First-principles data

Calculations on neutral aqueous hydrolysis of GeH₂(OH)–SGeH₃ (a cluster mimicking GeS₂) at the Ge–S bond (3 further explicit waters, in pure water, an alternative to the lowest path found, associative path) with PBE0-D3(BJ)/SMD//B3LYP-D4 (remark: this method missed its lab check; rough, as a constrained structure stands in for a saddle) yield a Gibbs energy barrier at 25 °C (largest rise from the reactants or any minimum reached first) of 90.9 kJ/mol. With r2SCAN meta-GGA, we obtain for a Ga atom (bonded to 4 O; 3.85 Å from the defect) at an O vacancy holding one H (charge +1; as H on metal; the missing O was bonded to 4 In; nearest metals In at 2.0 Å, In at 2.0 Å, In at 2.3 Å, In at 3.6 Å and In at 3.6 Å) in amorphous In-Ga-Zn oxide (In:Ga:Zn = 5:1:3) (remark: not checked against measurements; a learned potential made the glass; without the cell's charged background, about 0.2 eV higher per unit of positive charge; with the core hole its sign may differ) an initial-state Ga 1s binding-energy shift (relative to its element's mean in the defect-free film) of 0.13 eV and an initial-state Ga 1s binding-energy shift (relative to the same atom without the defect) of -0.02 eV. Calculations on Si-O bond breaking by H₃PO₄(aq) in SiO₂ modeled as a SiF₃-OSi(OH)₃ cluster (6 further explicit waters, etchant at 1 mol/L, an alternative to the lowest path found, associative path) with r²SCAN-D4/SMD//B3LYP-D4 (remark: this method missed its lab check) yield a Gibbs energy barrier at 25 °C (largest rise from the reactants or any minimum reached first) of 40.8 kJ/mol. Calculations on the band of the Ga-O stretch of OH bonded to Ga (mixed with the antisymmetric Ga-O stretch of OH bonded to two Ga; the 3rd highest in wavenumber of 3 such; 2 modes per cell) on hydroxylated β-Ga₂O₃(010) surface with 5.8 terminal and 5.8 bridging OH groups per nm² (1.4 nm² cell) with rev-vdW-DF2 (remark: not checked against measurements) yield an infrared intensity (per cell, field normal to the surface) of 5.4 km/mol. With r²SCAN+rVV10 + harmonic transition-state theory on rescaled rev-vdW-DF2 geometries and vibrations, we obtain for inward migration of atomic fluorine at the (100) surface of tungsten (1.2 F atoms/nm², from its most stable site on the surface to that up to 2.15 Å deep) (remark: not checked against measurements) a log10 of the rate constant in s⁻¹ (200 °C) of -64.1, a log10 of the rate constant in s⁻¹ (300 °C) of -50.8 and a log10 of the rate constant in s⁻¹ (400 °C) of -41.5. With HSE06 on r²SCAN+rVV10 geometries, we obtain for a free-standing (110) film of 6 cation layers cut from tetragonal (P42/nmc) Hf0.5Zr0.5O2 (indexed on a 3.6 × 3.6 × 5.2 Å cell, Hf and Zr in alternate planes, with 1 HF taken up on each face per 26 Å² cell) (remark: not checked against measurements; the bare film is only metastable; it may have no barrier to the lower form; sensitive to the arrangement of H; only metastable) a change in ionisation energy from the bare film (from the bulk band edge, mean of both faces) of -0.01 eV. Calculations on an O atom (bonded to 2 In and 2 Zn; 3.24 Å from the defect) at interstitial H (charge +1; as a hydroxyl; nearest metals In at 2.6 Å, In at 2.7 Å, In at 2.7 Å, In at 3.0 Å and In at 3.1 Å) in amorphous In-Ga-Zn-O (In:Ga:Zn = 4:1:1) with HSE06 on r²SCAN geometries (remark: such values missed their lab check; a learned potential made the glass) yield a quadrupole coupling C_Q of ¹⁷O of 2.41 MHz. Calculations on the reaction H* + H* → H2(g) (recombinative desorption) at two bonded surface atoms (Ga-H and As-H) on otherwise bare GaAs(110) with its in-plane lattice constants changed by −1.5% (1.31 nm² cell) with RPBE//r²SCAN+rVV10 (remark: r2SCAN+rVV10 missed its lab check on barriers; a higher saddle may lie on the way) yield an activation barrier of 1.24 eV and a reverse barrier (from the adsorbed products) of 1.37 eV. Calculations on a substrate-free layer, 3.66 nm thick, parallel to the (001) plane of ZrAl₃ (I4/mmm) (D023 structure, 25 atomic layers, both faces Al-terminated and cut 2.14 Å above the next Al/Zr layer) with RPBE on rescaled r²SCAN geometries yield a density of states at the Fermi level of 0.369 states/(eV atom). With r²SCAN+rVV10, we obtain for ZrSSe over SnS₂ (S, Zr and Se planes from the bottom up) under AbC AcB-to-AbC BaC sliding (sites lettered from the bottom, anions in capitals, strained to a common lattice) (remark: not checked against measurements) an interlayer binding energy (in AbC BaC stacking) of 16.36 meV/Å², a sliding barrier (out of AbC BaC stacking) of 21.46 meV per unit cell, a sliding barrier per area (out of AbC BaC stacking) of 1.818 meV/Å², a sliding barrier (out of AbC AcB stacking) of 8.18 meV per unit cell and a peak interlayer shear stress (out of AbC BaC stacking) of 384 MPa. Calculations on a C atom (in C9H24N3Zr; bonded to 3 H and C; one of 3 alike) of the adsorbed product of the step O-H* + Zr(NEtMe)4 → O-Zr(NEtMe)3* + HNEtMe on hydroxylated monoclinic ZrO2(001), with 7.5 bridging OH per nm² (coverage 0.93 per nm²) with PBEsol ΔSCF on r²SCAN+rVV10 geometries (remark: not checked against measurements; the product may have lower forms) yield a core-level C 1s binding-energy shift (relative to C bonded to 3 H and C in gaseous Zr(NEtMe)4) of -0.50 eV. Calculations on a surface Cu atom (bonded to 8 Cu, and to N of the adsorbate; 0.1 Å above the adsorbate-free surface's top heavy atom; one of 4 alike) beside the adsorbed product of the step N2H4 → NH2* + NH2* (N2H4 dissociates at its N-N bond) on clean Cu(100) surface (coverage 0.99 per nm²) with PBEsol ΔSCF on r²SCAN+rVV10 geometries (remark: the product may have lower forms) yield a core-level Cu 2p3/2 binding energy (from the Fermi level, calibrated to one measured line) of 932.43 eV and a core-level Cu 2p3/2 binding-energy shift (relative to the substrate's own line) of -0.38 eV. Calculations on a Cl atom (bonded to Al; accepting an H bond from O; one of 3 alike) of intact adsorbed AlCl3 on AlN(0001), with OH on three in four of the top Al atoms and H2O on the rest (coverage 1.00 per nm²) with r²SCAN+rVV10 (remark: the slab has an unscreened polarization field; the surface is metastable, as it has a lower form; a bond of the surface opens) yield a bond length Cl-Al of 2.30 Å, a hydrogen-bond length from H to its acceptor (accepted from O) of 1.89 Å and a height above the adsorbate-free surface's top heavy atom of 2.3 Å. With rev-vdW-DF2, we obtain for an ordered monolayer of the amine C18H39N (R-NH2 → RNH2*, R = octadecyl) on bare CoSi2(111), ending in a Si-Co-Si trilayer (5.47 molecules per nm², 2 per cell) (remark: this kind of calculation missed its lab check; not every molecule is bonded to the surface) a monolayer thickness (from the uncoated surface's top atom to the molecules', not counting H) of 25.3 Å. With r2SCAN meta-GGA, we obtain for the Be–Al complex (Beᵢ–Al_{Ga}) in wurtzite GaN (charge +2, Cs symmetry, local vibrational mode: the 7th highest of 10 found about its light atoms, in a phonon gap) (remark: further local modes may be missing) a share of the mode's kinetic energy (on an N 1.68 Å from the defect's Be) of 0.31, a share of the mode's kinetic energy (on an N 1.67 Å from the defect's Be, the higher in share of 2 such) of 0.30, a share of the mode's kinetic energy (on the defect's Be) of 0.16, a share of the mode's kinetic energy (on a Ga 2.26 Å from the defect's Be, the higher in share of 2 such) of 0.05, a share of the mode's kinetic energy (on a Ga 2.26 Å from the defect's Be, the lower in share of 2 such) of 0.04 and a share of the mode's kinetic energy (on an N 1.67 Å from the defect's Be, the lower in share of 2 such) of 0.04. With PBEsol on HSE06 geometries, we obtain for a Mn substitutional on Ga in zinc-blende GaP (charge 0, spin 2, about C3v symmetry, nucleus: Ga with 4 P at 2.36 to 2.37 Å, 3.82 Å from the atom with the most spin, mean of 3 alike) a net spin on the atom (in its Voronoi cell) of 0.007 electrons. Calculations on a surface Br atom (bonded to Ga of the adsorbate; 2.7 Å above the adsorbate-free surface's top heavy atom) beside reacted GaMe3 (split into C2H6BrGa (with Br from the slab, with no bond to the surface) and CH3 (on Si)) on Si(100)-(2×1), with one Br on each dimer atom (coverage 0.85 per nm²) with r²SCAN on r²SCAN+rVV10 geometries (remark: other products may be lower) yield a Bader charge of Br (ground state) of -0.58 e and a Bader charge of Br (with the core hole, counting its charge) of 0.13 e. Calculations on C on O's site next to interstitial Cu in alpha-quartz SiO2 (P3221) (charge +2, spin 1/2, about C1 symmetry, nucleus: Cu with 2 O at 1.86 to 1.89 Å and 1 C at 2.11 Å, part of the defect, 2.11 Å from the atom with the most spin) with DD-PBE0 on HSE06 geometries (remark: not checked against measurements; may be spin-contaminated) yield a quadrupole coupling eQVzz/h of ⁶³Cu of 88.7 MHz. With r²SCAN+rVV10 on r²SCAN geometries, we obtain for one excess Rh atom in amorphous Si-rich silicon nitride (SiN) hydrogenated to 13 at.% H (mean over cells' lowest sites) (remark: not checked against measurements; the glass is a bond-switching model; a charge between them is left out, as it didn't stay on the guest; inside a band) a transition level above valence band (+3/+1) of -0.43 eV. Calculations on gas-phase abstraction from B(CH₃)₃ by atomic bromine to form B(CH₂)(CH₃)₂ and HBr with transition-state theory with Eckart tunneling on r²SCAN-D4//ωB97X-D3(BJ) yield a log10 of the rate constant in cm³ molecule⁻¹ s⁻¹ (100 °C, high-pressure limit) of -12.2, a log10 of the rate constant in cm³ molecule⁻¹ s⁻¹ (200 °C, high-pressure limit) of -12.0, a log10 of the rate constant in cm³ molecule⁻¹ s⁻¹ (300 °C, high-pressure limit) of -11.8 and a log10 of the rate constant in cm³ molecule⁻¹ s⁻¹ (400 °C, high-pressure limit) of -11.7. Calculations on vacancy-mediated Li diffusion in HfC (Fm3̄m) (on Hf's site, paired with a vacancy of Hf) with optB86b-vdW on r²SCAN geometries (remark: the same calculation in r2SCAN missed its lab check) yield an activation energy of diffusion at a fixed vacancy concentration of 2.30 eV. With RPBE on r²SCAN+rVV10 geometries, we obtain for (001)-oriented polar orthorhombic ZrO₂ (space group Pca2_1) between short-circuited titanium-terminated TiN(111) electrodes (8 cation planes thick, rock-salt TiN strained to fit the film, abrupt single-domain model, polarization counted from cubic fluorite, with 1 O removed for each outermost cation at its top interface, polarized away from the top interface) (remark: the same calculation in HSE06 missed its lab check; a band edge is near the Fermi level in r2SCAN+rVV10, so carriers may spill into the film; electrons in the film probably pin an interface's barrier) an electron barrier (interface that the polarization points away from) of 0.97 eV, an electron barrier (interface that the polarization points toward) of 0.25 eV, a hole barrier (interface that the polarization points away from) of 3.01 eV and a hole barrier (interface that the polarization points toward) of 3.73 eV. Calculations on vanadium (V, which isn't a vacancy) on Sb's site in stibnite Sb2S3 (Pnma) (on the 4c site with 5 S neighbours at a mean 2.70 Å) with DD-RSH-CAM (remark: a further charge may be stable; this method missed its lab check) yield a highest stable charge of 0.00 e. Calculations on the reaction Ru(C2H5)Cp(CO)2* + H* → RuCp(CO)2* + C2H6* on Ru(10-15) precovered with 11.8 H per nm² (1.69 nm² cell) with RPBE//rev-vdW-DF2 (remark: it binds differently on the clean surface; the clean surface's cell may differ in width) yield an energy of the transition state less that on the clean surface, both relative to the gas of 0.92 eV.